Computed values

S2 Se2 Ta1 W1 (P3m1, #156), neutral Ta_W defect, relative to the pure elements, supercell of 24 atoms / LAK (remark: doubtful: it includes the strain energy of another functional's geometry) / formation energy: -0.88 eV
Al1 As6 B5 (Pm, #6), neutral V_B defect (site 4 of 5), relative to the pure elements, supercell of 24 atoms / PET-OMat-S (machine-learned potential) / formation energy: 1.48 eV
La5 O9 Y1 (Cm, #8), neutral V_O defect (site 9 of 9), relative to the pure elements, supercell of 30 atoms / MACE-MPA-0 (machine-learned potential) / formation energy: 6.15 eV
As1 B2 Sb1 (R3m, #160), neutral B_i defect, relative to the pure elements, supercell of 28 atoms / PBE+D3(BJ) (remark: doubtful: it includes the strain energy of another functional's geometry) / formation energy: 3.23 eV
ordered PtPdGe0.5Si0.5 (Pmmm, #47), neutral V_Pt defect, relative to the pure elements, supercell of 24 atoms / PET-OMat-S (machine-learned potential) / formation energy: 1.36 eV
Mo2 N4 Ta1 W1 (P3m1, #156), neutral V_N defect (next to 1 Mo and 3 Ta), relative to the pure elements, supercell of 32 atoms / MACE-MPA-0 (machine-learned potential) / formation energy: 1.89 eV
Si2GeSn (P-4m2), neutral Si-on-Ge antisite, 32-atom cell, from the pure elements / LDA / formation energy: 0.00 eV
Li2MgMn3O8 (R-3m), neutral F interstitial, 28-atom cell, from the pure elements / optB88-vdW (remark: doubtful: it includes the strain energy of another functional's geometry) / formation energy: 0.00 eV
alpha-tin, neutral Sn_i defect, relative to the pure elements, supercell of 32 atoms / LDA (remark: doubtful: it includes the strain energy of another functional's geometry) / formation energy: 1.80 eV
2H-MoSe2 (P63/mmc), neutral H interstitial, 24-atom cell, Se-rich / rev-vdW-DF2 / formation energy: 1.08 eV
Cd5 Hg1 S6 (Cm, #8), neutral V_S defect (site 3 of 6), relative to the pure elements, supercell of 24 atoms / PBEsol / formation energy: 2.75 eV
Al1 B2 P3 (P3m1, #156), neutral V_Al defect, relative to the pure elements, supercell of 24 atoms / PBE / formation energy: 1.58 eV
ordered LiTa0.5Nb0.5O3 (R3, #146), neutral Li_Ta defect, relative to the pure elements, supercell of 40 atoms / PET-OMat-S (machine-learned potential) / formation energy: 12.22 eV
CdZnS2 (P3m1), neutral Zn-on-Cd antisite (site 3 of 3), 36-atom cell, from the pure elements / LDA (remark: doubtful: it includes the strain energy of another functional's geometry) / formation energy: -0.54 eV
Fe1 Pd1 V2 (P4/mmm, #123), neutral Vac_Fe defect, relative to the pure elements, supercell of 32 atoms / PET-OMat-S (machine-learned potential) / formation energy: 2.10 eV
Ga3 Ti1 (Pm-3m, #221), neutral V_Ti defect, Ga-rich case, periodic cell with 32 atoms / rVV10 (remark: doubtful: it includes the strain energy of another functional's geometry) / formation energy: -0.62 eV